Calculated properties

compound & case & theory & remark & result \\
\hline
amorphous SiO2 with 4.1 OH per nm² & reaction [C8H17O3P]H* + MoO2Cl2 → [C8H17O3P]MoO2Cl* + HCl at a full inhibitor layer of octylphosphonic acid (bound by OctPO3H2 + OH* → PC8H18O3* + H2O; 4.1 per nm²), 1.45 nm² cell, gas at 10 Pa & transition-state theory on r2SCAN+rVV10 & not checked against measurements; a chelated product may be lower; one patch of a glass that a learned potential made; the separated products may be too high; the slab has a lower form; with estimated vibrations & Arrhenius activation energy for product desorption into the gas phase at 400 °C 0.64 eV; log10 of the product desorption prefactor in s⁻¹ (400 °C) 15.9; lg(k$_{des}$/s⁻¹) for gaseous product desorption, T = 400 °C 11.1 \\
($\bar{1}$11) facet of monoclinic HfO$_2$ bearing 2.3 terminal and 2.3 bridging hydroxyl (OH) groups per square nanometer & reaction O-[C3H9Si]* + Hf(NMe2)4 → O-Hf(NMe2)3* + [C3H9Si]NMe2 (Hf(NMe2)4 = tetrakis(dimethylamido)hafnium) at a full inhibitor layer of (dimethylamino)trimethylsilane (bound by SiMe3(NMe2) + H* → SiC3H9* + C2H7N; 3.1 per nm²), less one molecule per cell,, supercell area of 1.31 nm² & rev-vdW-DF2//r2SCAN+rVV10 & not checked against measurements; the reference layer relaxed to a lower form & E(adsorbed products) − E(separated reactants) 0.34 eV; reaction energy to the fully separated products, referenced to the separated reactants -1.41 eV \\